DFT results

formula  space group  case  experimental value  theory  remark  result
Hf4TaC5  R-3m, No. 166  +1% isotropic strain within the (10-10) plane  -  PET-OMAD-S (machine-learned potential)  -  energy relative to the unstrained cell 3.537 meV/atom; mean in-plane stress, positive in tension 4.747 GPa
WMoN2  P3m1, No. 156  +0.5% [11-20] uniaxial strain  -  PBE  -  density of states within about 0.2 eV of the Fermi level 0.678 states/eV per atom; energy relative to the unstrained cell 0.202 meV/atom; uniaxial stress, positive in tension 1.097 GPa
AuAg2Ga2  Aea2  -  -  PBE  doubtful: it includes the strain energy of another functional's geometry  formation energy 0.00 eV/atom
Fe3Co3Ni4  P4mm, No. 99  uniaxial ε_[001] = +2%, ε⊥ = 0  -  MEAM (force field)  -  energy relative to the unstrained cell 4.158 meV/atom; uniaxial stress, positive in tension 5.782 GPa
LiNa7O4  C2/m, No. 12  -  -  PBE+D4  doubtful: it includes the strain energy of another functional's geometry  formation energy -1.21 eV/atom
WSnS4  Pmma, No. 51  -0.5% [010] uniaxial strain  -  PBE+D3(BJ)  -  lattice constant a 11.16 Å; lattice constant b 3.335 Å; lattice constant c 6.430 Å; density 5.978 g/cm³; mean distance to the nearest neighbour 2.441 Å; shortest distance from S to its first shell of neighbours 2.364 Å
WHfS4  P-3m1  -  -  r²SCAN+D3(BJ)  -  formation energy -1.23 eV/atom
Si4GeSn3  Cmm2, No. 35  (001) in-plane biaxial strain of +1.6%, no out-of-plane cell relaxation  -  revTPSS  -  density of states within about 0.2 eV of the Fermi level 0.032 states/eV per atom; energy relative to the unstrained cell 5.739 meV/atom; mean in-plane stress, positive in tension 2.173 GPa
cubic Li3Bi  Fm-3m  -  -  PBEsol  -  Poisson's ratio (Hill average) 0.191
B2 NiAl  -  +0.75% isotropic strain within the (111) plane  -  rSCAN  -  density of states within about 0.2 eV of the Fermi level 0.400 states/eV per atom; mean Fermi velocity 7.264 10⁵ m/s; energy relative to the unstrained cell 1.680 meV/atom; mean in-plane stress, positive in tension 3.158 GPa
Al2BN3  -  two-dimensional structure, -2% in-plane biaxial strain  -  PBE  -  electron affinity 1.97 eV
post-perovskite CaIrO3  -  -  -  r2SCAN  doubtful: it includes the strain energy of another functional's geometry  formation energy -1.90 eV/atom
Mg3Cd5Se2Te6  R3m, No. 160  -  -  LDA  -  volume 31.1 Å³/atom
SrGa2  P6/mmm, No. 191  -3% [1-100] uniaxial strain  unstrained SrGa2 (AlB2 type, P6/mmm): a = 4.344, c = 4.732 Å  r2SCAN  -  lattice constant a 4.218 Å; lattice constant c 4.804 Å; density 5.003 g/cm³; mean distance to the nearest neighbour 2.755 Å; shortest distance from Ga to its first shell of neighbours 2.434 Å; longest distance from Ga to its first shell of neighbours 2.470 Å
Ge3Si3N8  C2  +1.2% uniaxial strain along [100]  -  PBE  -  lattice constant a 9.544 Å; lattice constant b 6.642 Å; lattice constant c 6.661 Å; density 4.586 g/cm³; mean distance to the nearest neighbour 1.776 Å; shortest distance from Ge to its first shell of neighbours 1.848 Å
In4PAs2Sb  Pm, No. 6  (001) in-plane biaxial strain of +1.5%, no out-of-plane cell relaxation  -  PBEsol  -  mean distance to the nearest neighbour 2.644 Å; shortest distance from P to its first shell of neighbours 2.571 Å; longest distance from P to its first shell of neighbours 2.647 Å
GeSiO4  Cm  -  -  PBEsol  -  electron effective mass 0.65 m_e
WO3  P21/c  -  WO3 (phase not stated): band gap = 2.7 eV (indirect, approximate)  LDA  -  theoretical band gap 1.52 eV
In5P2As3  Imm2, No. 44  -1% isotropic strain within the (010) plane  -  PBE  -  lowest optical phonon at the zone centre (negative if imaginary) 45.11 cm⁻¹
MoReP2Br2  P-6m2, No. 187  -  -  r2SCAN  -  density of states within about 0.2 eV of the Fermi level 0.559 states/eV per atom
purple plague (AuAl2)  Fm-3m  at 3 GPa  AuAl2 (CaF2 type, Fm-3m) at ambient pressure: melting point = 1060 °C, or 1333 K  PBEsol  -  density of states within about 0.2 eV of the Fermi level 0.297 states/eV per atom; mean Fermi velocity 10.96 10⁵ m/s; melting point 1208 K
B2 ZrCu  -  (001) in-plane biaxial strain of +1.5%, no out-of-plane cell relaxation  -  PBE  doubtful  mean in-plane stress, positive in tension 3.431 GPa
YSc5In2N8  R3m, No. 160  +4.5% [11-20] uniaxial strain  -  PBE  doubtful  electron effective mass 0.58 m_e
Zn3SeTe2  P6_3mc, No. 186  -  -  PBE  -  lowest optical phonon at the zone centre (negative if imaginary) 30.85 cm⁻¹